Relaxed structures from a DFT study of the reaction O-H* + O-Al(acac)2* → (O)2Al(acac)* + Hacac (later ligand exchange; following O-H* + Al(acac)3 → O-Al(acac)2* + Hacac; the grafted Al is bonded to one O and two OH of the surface) on hydroxylated α-Al2O3(0001), with 15.3 bridging OH per nm²

They can include metastable forms, forms that only their symmetry keeps from distorting, and reference structures, such as a clean host or a free molecule. Many lattices were held, and may come from another functional. Learned potentials proposed many of the starting structures, and made any amorphous part.

A slab (50 Al, 5 C, 26 H and 86 O atoms), relaxed in r2SCAN+rVV10 with the first 35 atoms held:
167
Lattice="12.5758 0 0 -6.2879 10.891 0 0 0 25" pbc="T T F"
Al 0.001 0 6
Al 8.085 1.556 6
Al 3.594 3.112 6
Al -0.897 4.668 6
Al 7.187 6.224 6
Al 2.696 7.78 6
Al -1.796 9.335 6
O 11.002 0.59 6.137
O 1.299 1.069 6.137
O 3.871 1.453 6.137
O 6.511 2.146 6.137
O 9.383 2.625 6.137
O -0.621 3.009 6.137
O 2.019 3.702 6.137
O 4.892 4.181 6.137
O 7.464 4.565 6.137
O -2.472 5.258 6.137
O 0.401 5.737 6.137
O 2.972 6.121 6.137
O 5.612 6.814 6.137
O -4.091 7.293 6.137
O -1.519 7.677 6.137
O 1.121 8.369 6.137
O 3.994 8.848 6.137
O 6.565 9.233 6.137
O -3.37 9.925 6.137
O -0.498 10.404 6.137
O 2.074 10.788 6.137
Al 5.39 1.038 7.002
Al 0.899 2.594 7.002
Al 8.984 4.149 7.002
Al 4.492 5.705 7.002
Al 0.001 7.261 7.002
Al -4.49 8.817 7.002
Al 3.594 10.373 7.002
Al 2.694 0.521 7.278
Al 10.782 2.076 7.279
Al 6.288 3.632 7.279
Al 1.797 5.187 7.28
Al -2.695 6.74 7.278
Al 5.39 8.297 7.28
Al 0.9 9.853 7.275
O 4.279 0.066 8.279
O 6.788 0.558 8.28
O 9.601 0.933 8.275
O -0.215 1.622 8.277
O 2.297 2.114 8.276
O 5.106 2.486 8.28
O 7.867 3.179 8.279
O 10.378 3.674 8.278
O 0.616 4.042 8.274
O 3.378 4.734 8.278
O 5.889 5.226 8.277
O 8.699 5.6 8.279
O -1.117 6.291 8.278
O 1.397 6.783 8.274
O 4.209 7.155 8.278
O 6.971 7.845 8.282
O -3.095 8.335 8.275
O -0.286 8.712 8.272
O 2.482 9.402 8.277
O 4.994 9.894 8.278
O -4.773 10.266 8.277
Al 0.007 0.003 9.15
Al 8.092 1.56 9.144
Al -1.798 9.329 9.13
Al 3.589 3.113 9.152
Al -0.894 4.665 9.155
Al 7.186 6.22 9.155
Al 2.696 7.776 9.153
Al 5.386 1.041 9.604
Al 0.894 2.604 9.613
Al 8.981 4.157 9.61
Al 4.485 5.705 9.612
Al -0.005 7.25 9.602
Al -4.499 8.809 9.609
Al 3.604 10.367 9.6
O 8.372 0.128 10.447
O -0.638 3.229 10.449
O 0.202 5.624 10.447
O 1.296 8.272 10.438
O -3.188 9.821 10.449
O 11.185 0.477 10.464
O 1.11 0.968 10.463
O 3.871 1.673 10.462
O 6.693 2.027 10.47
O 9.19 2.522 10.463
O 2.206 3.591 10.467
O 4.708 4.074 10.462
O 7.461 4.786 10.463
O -2.291 5.152 10.474
O 2.966 6.341 10.46
O 5.798 6.7 10.466
O 8.303 7.183 10.472
O -1.523 7.905 10.464
O 3.801 8.74 10.465
O 6.563 9.458 10.464
O -0.678 10.293 10.47
Al 0.935 9.857 11.313
Al 2.692 0.523 11.379
Al 10.778 2.076 11.379
Al 6.287 3.631 11.384
Al 1.783 5.202 11.434
Al -2.677 6.731 11.421
Al 5.385 8.296 11.389
Al 12.549 0.022 11.718
Al 8.056 1.573 11.713
Al 3.569 3.141 11.715
Al -0.937 4.704 11.724
Al 7.164 6.248 11.723
Al 2.668 7.758 11.731
Al -1.84 9.349 11.674
O 0.604 4.185 12.532
O 6.943 0.393 12.599
H 4.824 0.603 12.63
O 9.592 1.093 12.567
O -0.43 1.543 12.622
O 2.467 1.987 12.615
H 0.307 2.182 12.638
O 5.114 2.649 12.566
O 7.658 3.085 12.631
O 10.52 3.548 12.607
H 8.423 3.688 12.645
O 3.162 4.639 12.634
O 6.053 5.104 12.617
O 8.702 5.768 12.571
O -1.297 6.238 12.647
O 1.534 6.686 12.578
O 4.225 7.315 12.552
O 6.762 7.771 12.627
O -2.974 8.243 12.577
H 7.517 8.386 12.628
O -0.307 8.826 12.619
O 2.259 9.309 12.603
O 5.136 9.78 12.608
H 3.025 9.912 12.625
O -4.769 10.442 12.565
O -2.2 10.854 12.621
H 3.878 5.294 12.685
H 7.415 0.1 13.385
H 2.895 1.693 13.425
H -1.637 3.284 13.432
H 6.488 4.807 13.421
Al 0.059 7.055 13.392
H -0.219 9.394 13.398
H 5.534 9.473 13.427
H 9.762 1.401 13.458
H 5.268 2.951 13.462
H 0.7 4.462 13.454
H 8.91 5.948 13.487
H 4.355 7.498 13.482
H -2.725 8.046 13.482
H -4.621 10.74 13.463
O 0.339 5.649 14.742
O 0.245 8.205 14.89
H 2.462 4.03 15.042
H 2.204 9.954 15.514
C 1.313 5.696 15.563
C 1.213 8.113 15.731
C 1.931 4.389 15.935
C 1.809 6.905 16.071
H 1.148 3.663 16.169
C 1.685 9.406 16.311
H 0.827 10.009 16.618
H 2.631 4.473 16.766
H 2.632 6.893 16.774
H 2.368 9.269 17.149

A slab (50 Al, 5 C, 26 H and 86 O atoms), relaxed in r2SCAN+rVV10 with the first 35 atoms held:
167
Lattice="12.5758 0 0 -6.2879 10.891 0 0 0 25" pbc="T T F"
Al 0.001 0 6
Al 8.085 1.556 6
Al 3.594 3.112 6
Al -0.897 4.668 6
Al 7.187 6.224 6
Al 2.696 7.78 6
Al -1.796 9.335 6
O 11.002 0.59 6.137
O 1.299 1.069 6.137
O 3.871 1.453 6.137
O 6.511 2.146 6.137
O 9.383 2.625 6.137
O -0.621 3.009 6.137
O 2.019 3.702 6.137
O 4.892 4.181 6.137
O 7.464 4.565 6.137
O -2.472 5.258 6.137
O 0.401 5.737 6.137
O 2.972 6.121 6.137
O 5.612 6.814 6.137
O -4.091 7.293 6.137
O -1.519 7.677 6.137
O 1.121 8.369 6.137
O 3.994 8.848 6.137
O 6.565 9.233 6.137
O -3.37 9.925 6.137
O -0.498 10.404 6.137
O 2.074 10.788 6.137
Al 5.39 1.038 7.002
Al 0.899 2.594 7.002
Al 8.984 4.149 7.002
Al 4.492 5.705 7.002
Al 0.001 7.261 7.002
Al -4.49 8.817 7.002
Al 3.594 10.373 7.002
Al 2.694 0.517 7.28
Al 10.777 2.072 7.28
Al 6.29 3.629 7.277
Al 1.798 5.19 7.274
Al -2.693 6.744 7.279
Al 5.39 8.299 7.276
Al 0.898 9.855 7.28
O 4.271 0.072 8.286
O 6.782 0.562 8.28
O 9.596 0.934 8.279
O -0.22 1.62 8.286
O 2.291 2.111 8.279
O 5.103 2.489 8.281
O 7.869 3.177 8.282
O 10.384 3.664 8.286
O 0.607 4.039 8.277
O 3.38 4.728 8.269
O 5.897 5.224 8.274
O 8.707 5.595 8.278
O -1.114 6.29 8.281
O 1.397 6.783 8.276
O 4.22 7.16 8.259
O 6.977 7.844 8.276
O -3.092 8.341 8.274
O -0.286 8.715 8.275
O 2.478 9.408 8.273
O 4.989 9.895 8.273
O -4.777 10.267 8.281
Al 3.592 3.109 9.149
Al 7.201 6.223 9.147
Al 8.082 1.552 9.155
Al -0.902 4.667 9.151
Al 2.709 7.797 9.155
Al -1.797 9.336 9.154
Al 6.281 10.879 9.156
Al 5.377 1.045 9.618
Al 0.882 2.574 9.596
Al 8.981 4.142 9.614
Al 4.524 5.71 9.579
Al -0.001 7.273 9.604
Al -4.496 8.816 9.609
Al 3.582 10.369 9.615
O 2.172 3.602 10.441
O 3.011 6.369 10.374
O 5.815 6.696 10.449
O 8.349 0.127 10.459
O 11.178 0.469 10.471
O 1.093 0.955 10.474
O 3.848 1.698 10.479
O 6.678 2.043 10.476
O 9.193 2.516 10.472
O -0.601 3.216 10.512
O 4.688 4.087 10.462
O 7.466 4.786 10.463
O -2.276 5.133 10.469
O 0.211 5.602 10.452
O 8.319 7.183 10.455
O -1.519 7.903 10.456
O 1.308 8.255 10.451
O 3.794 8.746 10.461
O 6.549 9.44 10.457
O -3.188 9.813 10.467
O -0.694 10.303 10.47
Al 1.871 5.274 11.183
Al 2.678 0.522 11.373
Al 10.772 2.051 11.403
Al 6.271 3.639 11.4
Al -2.67 6.742 11.379
Al 5.359 8.259 11.4
Al 0.905 9.846 11.383
Al 8.046 1.579 11.727
Al 3.545 3.201 11.732
Al -0.914 4.665 11.737
Al 7.193 6.247 11.705
Al -1.817 9.375 11.73
Al 6.229 10.834 11.727
Al 2.65 7.761 11.778
O 1.55 6.574 12.537
O -0.275 8.884 12.548
O -4.772 10.431 12.544
O 4.032 0.018 12.624
O 6.919 0.445 12.597
O 9.587 1.096 12.57
O 2.335 2.052 12.589
O 5.059 2.693 12.596
O 7.637 3.102 12.632
O 10.534 3.531 12.614
O 3.04 4.669 12.584
O 6.033 5.143 12.583
O 8.729 5.767 12.564
O -1.287 6.205 12.611
H 4.394 6.381 12.647
H -0.501 6.789 12.614
O 4.217 7.334 12.583
O 6.786 7.759 12.603
O -2.918 8.22 12.621
H 7.527 8.387 12.605
O 2.25 9.308 12.627
O 5.093 9.724 12.589
H 4.787 0.633 12.663
O -0.463 1.443 12.677
H 0.404 1.862 12.74
H 0.993 3.386 12.728
H 8.386 3.723 12.659
H 3.03 9.89 12.662
O 0.53 4.233 12.87
H 7.286 0.148 13.434
H -2.467 7.915 13.415
H 5.343 9.353 13.44
H 9.756 1.339 13.481
H 2.693 1.829 13.455
H 5.189 3.019 13.489
H -1.645 3.281 13.453
H 6.359 4.904 13.454
H 8.859 6.076 13.462
H -0.007 8.959 13.464
H -4.546 10.516 13.469
Al 1.811 5.278 13.716
O 2.313 4.013 15.025
O 0.894 6.207 15.039
H -1.617 6.649 15.83
H 1.568 1.523 15.896
C 1.57 3.636 15.996
C 0.241 5.675 15.998
C 0.498 4.388 16.481
C 1.902 2.304 16.591
C -0.84 6.52 16.591
H 2.984 2.204 16.695
H -0.445 7.513 16.816
H -0.094 4 17.3
H -1.28 6.079 17.485
H 1.413 2.139 17.551
